Formula & System & Functional & Remark & Result \\
\hline
Mo(c-CCHCHCHCHCH)(CO)$_3$ adsorbate on the (110) facet of Mo & - & rev-vdW-DF2 & - & net adsorbate charge (Bader partitioning of the electron density) -2.67 e; ΔΦ upon adsorption (1 adsorbate per 1.75 nm²) -0.11 eV; highest unscaled harmonic adsorbate frequency ω$_{max}$ 3095 1/cm \\
first transition state in the aqueous cleavage of the Si-O bond of SiF3-OGe(OH)3 (a cluster model of SiGe's oxide) by water & 3 further explicit waters, in pure water, associative path; at this point: Si-O forms & B3LYP-D4/C-PCM & - & length of the Si–O bond to the leaving group 1.600 Å; magnitude of the imaginary frequency ν‡ 154 1/cm; length of the forming Si–O bond 2.259 Å; bond angle between the attacking and departing groups 83 degrees \\
the reaction Ni(CH2CHCH2)(Cp)* → Ni(CH2CHCH2)* + (Cp)* on Al/Ni-terminated NiAl(110) & - & r2SCAN+rVV10//rev-vdW-DF2 & this method puts whole depositions too far uphill & ΔE of reaction with adsorbates at infinite separation -0.98 eV \\
decomposition step of surface-bound cyclic CH(CH$_2$CH$_3$)CH$_2$CH$_2$CH$_2$CH$_2$ to cyclic C(CH$_2$CH$_3$)CH$_2$CH$_2$CH$_2$CH$_2$ plus adsorbed H on Ni(111) & - & harmonic transition-state theory on RPBE//rev-vdW-DF2 & the reactant is unbound in this method, so this means little & log10 k$_{fwd}$ (s⁻¹) at 200 °C -1.1; log10 k$_{fwd}$ (s⁻¹) at 300 °C 1.2; log10 k$_{fwd}$ (s⁻¹) at 400 °C 2.9 \\
AlMe2Cl adsorbed on bare bixbyite Y2O3(111) & coverage 0.52 per nm², intact & r2SCAN+rVV10 & partly dissociated, with a bond stretched by over 18% & substrate deformation energy E$_{def}$,sub 0.77 eV; energy cost of distorting the adsorbate from its free geometry to its adsorbed geometry 1.49 eV; interaction energy between the deformed adsorbate and the deformed surface -5.86 eV; dispersion component of the adsorption energy from the nonlocal correlation functional -0.36 eV \\
gas-phase reaction P(NEtMe)3 → P(NHMe)(NEtMe)2 + C2H4 & - & ωB97M(2)//PBE0-D3(BJ) & not checked against measurements & enthalpy of reaction at 298 K 79.0 kJ/mol \\
Sc(cyclo[C(CH2)CHCHCHCH]) adsorbed on Al/Sc-terminated Al3Sc(111) & - & rev-vdW-DF2 & - & minimum adsorbate–surface Sc–Al distance 2.76 Å; shortest bond from adsorbate Sc to surface Sc 3.71 Å; minimum adsorbate–surface C–Al distance 2.22 Å; minimum adsorbate–surface C–Sc distance 2.48 Å; minimum adsorbate–surface H–Sc distance 2.29 Å; longest intra-adsorbate Sc-C bond length 2.53 Å \\
a free-standing (001) film of 6 cation layers cut from tetragonal (P42/nmc) HfO2 & indexed on a 3.6 × 3.6 × 5.2 Å cell, 1×2 cell, bare & r2SCAN+rVV10 & not checked against measurements; it may have no barrier to the lower form; only metastable; the k-mesh can miss a band edge & average bulk-based EA of the two surfaces 3.15 eV \\
chromium–manganese neutral-atom pair in isolation & lowest electronic state found, relative to the separate atoms & scalar-relativistic CCSD(T) & not checked against measurements & pair potential V(r) at r = 0.25 Å 6759.2 eV; pair potential V(r) at r = 0.3 Å 4320.9 eV; pair potential V(r) at r = 0.35 Å 2905.7 eV; pair potential V(r) at r = 0.4 Å 2049.9 eV; pair potential V(r) at r = 0.45 Å 1495.1 eV; pair potential V(r) at r = 0.5 Å 1063.9 eV \\
CH$_3$CH(CH$_3$)CH$_2$C(CH$_3$)CH$_3$(ads) on Ru(10$\bar{1}$1) & - & rev-vdW-DF2 & - & minimum adsorbate–surface C–Ru distance 2.17 Å; minimum adsorbate–surface H–Ru distance 2.01 Å; longest C–C bond in the adsorbed species 1.54 Å \\
a-Ga-Zn-O (cation ratio Ga:Zn = 1:2) & O atom (neighbours Zn at 1.94 Å (which has 4 O), Zn at 2.03 Å (4 O), Ga at 2.08 Å (5 O), Zn at 2.17 Å (4 O); 3.08 Å from the defect) at an O vacancy holding one H (charge +1; as H on metal; the missing O was bonded to 2 Ga and 2 Zn; nearest metals Ga at 1.7 Å, Zn at 2.5 Å, Zn at 2.7 Å, Zn at 3.4 Å and Ga at 3.6 Å) & HSE06 on r2SCAN geometries & such values missed their lab check; a learned potential made the glass; includes a lasting rearrangement of the glass & NQCC C_Q for ¹⁷O -1.67 MHz; EFG tensor asymmetry 0.07 \\
corundum (aluminum oxide) & phosphorus incorporated on the oxygen sublattice, net spin 1 μB at charge 0 and 0 μB at charge -1 & HSE06 & such values missed their lab check & emission linewidth at 0 K for electron capture by the 0 charge state 0.73 eV; emission bandwidth at 0 K for hole capture by a center of charge -1 0.71 eV \\
ZrO$_2$ in the tetragonal P42/nmc structure with Ca replacing 6.25% of the cations, charge-balanced by vacancies on 3.12% of the O sites & clamped to the polar phase's (001) plane at -2% biaxial strain, in its own lowest orientation, one quasi-random Zr30Ca2O62 cell & r2SCAN+rVV10 & not checked against measurements & smallest pseudocubic lattice constant 4.989 Å; b$_{pc}$ (a$_{pc}$ ≤ b$_{pc}$ ≤ c$_{pc}$) 5.116 Å; largest of the three pseudocubic cell lengths 5.198 Å \\
perovskite SrTiO$_3$ with 1 Ti replaced by Zn and 2 Sr by La in a supercell of 4 formula units & lowest arrangement found, stress-free, space group P1, pseudocubic axes a ≤ b ≤ c & r2SCAN+rVV10 & not checked against measurements & lattice constant a 3.914 Å; b 3.923 Å; unit-cell edge length c 3.926 Å; volume per f.u. 60.28 Å³; mean octahedron–anion–octahedron bond angle 161.6 degrees; largest absolute difference between a cell angle and 90° 0.2 degrees \\
a-Ga-Zn-O (cation ratio Ga:Zn = 1:5) & O atom (bonded to 5 Zn; 3.12 Å from the defect) at interstitial H (charge +1; as a hydroxyl; nearest metals Zn at 2.4 Å, Zn at 2.5 Å, Zn at 2.5 Å, Zn at 2.6 Å and Zn at 2.6 Å) & r2SCAN & not checked against measurements; a learned potential made the glass; without the cell's charged background, about 0.2 eV higher per unit of positive charge; with the core hole its sign may differ & initial-state O 1s binding energy relative to the average for oxygen in the defect-free film -0.11 eV; ΔE$_B$(O 1s, initial state) with respect to the same site in the defect-free cell 0.07 eV \\
gaseous InH(NEtMe) & name: (ethylmethylamido)hydridoindium & binary-encounter-Bethe (BEB) theory on Hartree-Fock orbitals with an ωB97M-V threshold & not checked against measurements & maximum total electron ionization cross section σ$_{max}$ 15.0 Å²; electron energy at the ionization cross section maximum 74 eV \\